Q: What does DFT (r2SCAN) give for crystalline Hf3TiN4/ZrO2, with 7 interfacial O atoms per nm² (remark: a learned potential made the glass)?
A: The work function of the parted electrode is 5.497 eV.

Q: What does a dielectric-dependent hybrid+SOC give for the junction between Ba0.5Pb0.5Zr0.25Sn0.75O3 and LaLuO3 on Ba0.5Pb0.5Zr0.25Sn0.75O3(001)?
A: The hole barrier from the first layer into the second is -0.398 eV, the calculated first layer's gap is 4.325 eV and the calculated second layer's gap is 6.610 eV.

Q: What does DFT (r2SCAN) give for LaRh2 on 6H-SiC(000-1)?
A: The interface energy is 0.78 J/m².

Task: estimate the r2SCAN+rVV10 result for V2AlC(0001) on a CuRhO2(11-20) substrate.
Answer: shortest distance across 1.78 Å and interface dipole 0.21 eV

Task: estimate the DFT (r2SCAN) result for the AlGaN2(000-1)/Ni5Ga3 interface.
Answer: interface energy 2.08 J/m²

Task: estimate the r2SCAN with HSE06 band edges result for the AlP(001)/Au5Sn interface (remark: this method failed its lab check).
Answer: electron barrier 1.04 eV and hole barrier 1.22 eV

Task: estimate the r2SCAN with HSE06 band edges result for the Si(111)/TiSi interface, with interfacial Ge (remark: this method failed its lab check).
Answer: electron barrier 0.45 eV and hole barrier 0.67 eV

Task: estimate the r2SCAN+rVV10 result for Ti(10-10) on a PbZrO3(011) substrate.
Answer: shortest distance across 1.80 Å and interface dipole 0.15 eV

Q: What does a dielectric-dependent hybrid+SOC give for PbHfO3/Sr0.5Ca0.5HfO3 on PbHfO3(001) (remark: this method failed a lab check: barrier for electrons)?
A: The electron barrier from the first layer into the second is 1.775 eV.

Q: What does r2SCAN+rVV10 with HSE06 band edges give for a Cr(110)/IrP3(110) Schottky contact (remark: this method failed a lab check: a barrier's change between two metals on one substrate)?
A: The electron barrier is 0.88 eV and the hole barrier is -0.19 eV.

Q: What does r2SCAN with HSE06's opening give for amorphous SiO2/largely crystalline HfO2 with an oxide layer of 75% Sc and 25% V (remark: a learned potential made the glass)?
A: The calculated slab gap is 3.565 eV.

Measurements on the interface of C with HfO2 find a valence band offset of 2.6 eV (C's edge is the higher, 120 C ALD film on H-terminated diamond) and a conduction band offset of 2.7 eV (in size, 120 C ALD film on H-terminated diamond).
Q: What does r2SCAN+rVV10 with HSE06 band edges give for a film of cubic C(100) on ferroelectric orthorhombic HfO2(100)?
A: The valence offset (film less substrate) is 3.52 eV and the conduction offset (film less substrate) is 2.78 eV.